Computed values

HfZrO4 (space group Pc), W on Hf's site next to a vacancy of Zr, polar orthorhombic phase, Hf and Zr in alternate (001) planes, charge 0, atom: Zr with 6 O at 1.98 to 2.30 Å, 3.4 Å from the defect
functional: HSE06 ΔSCF on r2SCAN geometries
remark: such values missed their lab check, which had only other elements
ΔEB(Zr 3d) relative to the perfect crystal: 0.28 eV

Hf₀.₅Zr₀.₅O₂/SiO₂ (IL)/Si(001), Zr atom (bonded to 6 O at 2.04 to 2.32 Å; 2.3 Å from the defect's centre; 3.0 Å into the amorphous Hf0.5Zr0.5O2 from the SiO2/Hf0.5Zr0.5O2 interface nearest the channel's lower face) at an O vacancy (charge 0; 2.8 Å into the amorphous Hf0.5Zr0.5O2 from the SiO2/Hf0.5Zr0.5O2 interface nearest the channel's lower face) in a stack
functional: r2SCAN ΔSCF on HSE06 geometries
remark: atoms' shifts narrowly missed their lab check; one small model of the interface; without the defect, a final state kept from drawing electrons into an empty level; a final state kept from drawing electrons into an empty level
change in the same atom's Zr 3d binding energy on introducing the defect: -0.95 eV

amorphous ZrO2 on amorphous Al2O3, Zr atom (bonded to 7 O at 2.03 to 2.60 Å; 2.4 Å from the defect's centre; 3.9 Å into the amorphous ZrO2 from the interface) at an O vacancy (charge 0; 4.1 Å into the amorphous ZrO2 from the interface) in a stack
functional: PBEsol ΔSCF on HSE06 geometries
remark: atoms' shifts narrowly missed their lab check; one small model of the interface; includes a wider rearrangement of the stack
change in the same atom's Zr 3d binding energy on introducing the defect: -1.18 eV
initial-state Zr 3d binding energy shift relative to the same atom in the defect-free structure: -0.52 eV
final-state component of the Zr 3d CLS vs. the same atom in the defect-free cell: -0.66 eV

TiN(111)/orthorhombic Hf₀.₅Zr₀.₅O₂/TiN(111) stack, Zr atom (bonded to 3 N at 2.21 to 2.26 Å and 1 O at 2.35 Å; 0.2 Å from the defect's centre; in the electrode's outer plane that the polarization points towards) at a Ti vacancy (in the electrode's outer plane that the polarization points towards) in a stack
functional: PBEsol ΔSCF on r2SCAN geometries
remark: atoms' shifts narrowly missed their lab check; one small model of the interface; atoms move off their sites; the stack's own moments are left out; without the defect, a final state screened by an electron from the metal, up to 1 eV under the poorly screened one
change in the same atom's Zr 3d binding energy on introducing the defect: -1.46 eV
initial-state Zr 3d binding energy shift relative to the same atom in the defect-free structure: -1.80 eV
final-state component of the Zr 3d CLS vs. the same atom in the defect-free cell: 0.34 eV

amorphous SiO₂ capped with amorphous Hf₀.₅Zr₀.₅O₂, Zr atom (bonded to 6 O at 2.03 to 2.63 Å; 4.4 Å from the defect's centre; 6.0 Å into the amorphous Hf0.5Zr0.5O2 from the interface) at interstitial H (charge +1; 4.6 Å into the amorphous Hf0.5Zr0.5O2 from the interface) in a stack
functional: HSE06 ΔSCF
remark: atoms' shifts narrowly missed their lab check; one small model of the interface
change in the same atom's Zr 3d binding energy on introducing the defect: 0.21 eV

monoclinic ZrO₂, Li_{Zr}, charge -1, atom: Zr with 6 O at 2.05 to 2.23 Å, 3.7 Å from the defect
functional: PBEsol ΔSCF on r2SCAN geometries
remark: such values missed their lab check, which had only other elements
ΔEB(Zr 3d) relative to the perfect crystal: -0.12 eV

amorphous SiO₂ capped with amorphous ZrO₂, Zr atom (bonded to 1 H at 1.81 Å and 5 O at 2.06 to 2.31 Å; bonded to the added H; 1.0 Å into the amorphous ZrO2 from the interface) at interstitial H (charge -1; 0.4 Å into the amorphous SiO2 from the interface) in a stack
functional: PBEsol ΔSCF on HSE06 geometries
remark: atoms' shifts narrowly missed their lab check; one small model of the interface; includes a wider rearrangement of the stack
change in the same atom's Zr 3d binding energy on introducing the defect: -0.48 eV
initial-state Zr 3d binding energy shift relative to the same atom in the defect-free structure: -0.40 eV
final-state component of the Zr 3d CLS vs. the same atom in the defect-free cell: -0.08 eV